{"compound": "Ti₂TaNbAl₁₂", "space_group": "Pmmm", "system": "neutral Ta-on-Ti antisite defect, 32-atom cell, μi = μi(pure element)", "method": "DFT-r2SCAN", "ΔEf [eV]": 0.22}
{"compound": "beta-germanium(IV) nitride", "space_group": "P6₃/m", "system": "neutral interstitial Cu atom, 28-site supercell, μ_N at the N-rich limit", "method": "MACE-MPA-0+D3(BJ) (machine-learned potential)", "ΔEf [eV]": 2.03}
{"compound": "SrCaAu4O8", "space_group": "I-4", "system": "neutral O vacancy (site 2 of 2), 28-atom cell, from the pure elements", "method": "PBE+D3(BJ)", "remark": "doubtful: it includes the strain energy of another functional's geometry", "ΔEf [eV]": 1.88}
{"compound": "TaNbS₂Se₂", "system": "neutral Ta vacancy in a sheet, 36-atom cell, μi = μi(pure element)", "method": "DFT-PBEsol", "ΔEf [eV]": 4.03}
{"compound": "CoPtSi₄", "space_group": "R3̄m", "system": "neutral Co-on-Pt antisite defect, 24-atom cell, μi = μi(pure element)", "method": "DFT-PBE", "remark": "doubtful: it includes the strain energy of another functional's geometry", "ΔEf [eV]": -0.23}
{"compound": "TiTa₂NbAl₁₂", "space_group": "Pmmm", "system": "neutral Al vacancy (site 1 of 6), 32-atom cell, μi = μi(pure element)", "method": "PET-OMat-S (machine-learned potential)", "ΔEf [eV]": 2.09}
{"compound": "NbMoPd₂Si₂", "space_group": "Pmn2₁", "system": "neutral Pd vacancy (site 1 of 2), 24-atom cell, μi = μi(pure element)", "method": "PET-MAD-S 1.6 (machine-learned potential)", "ΔEf [eV]": 1.60}
{"compound": "Hf₂ZrSeS₅", "system": "neutral Se-on-S antisite defect (site 2 of 3) in a sheet, 36-atom cell, μi = μi(pure element)", "method": "DFT-PBEsol", "ΔEf [eV]": 0.41}
{"compound": "Hf₂SSe₂Te", "space_group": "P3m1", "system": "neutral Se-on-S antisite defect, 24-atom cell, μi = μi(pure element)", "method": "r2SCAN+D3(BJ)", "ΔEf [eV]": 0.37}
{"compound": "BaSrNb₂O₆", "space_group": "P4/mmm", "system": "neutral O vacancy (site 3 of 3), 30-atom cell, μi = μi(pure element)", "method": "DFT-r2SCAN", "remark": "doubtful: it includes the strain energy of another functional's geometry", "ΔEf [eV]": 6.49}
{"compound": "CdZn₃O₄", "space_group": "P4̄m2", "system": "neutral Zn self-interstitial, 32-atom cell, μi = μi(pure element)", "method": "DFT-PBE", "remark": "doubtful", "ΔEf [eV]": 2.06}
{"compound": "Al₂NP", "space_group": "P3m1", "system": "neutral interstitial O atom, (0001) biaxial strain ε = -2% (indexed on the ordered crystal's axes), 36 atoms per cell, elemental reference states", "method": "DFT-r2SCAN", "remark": "doubtful: it includes the strain energy of another functional's geometry", "ΔEf [eV]": -2.09}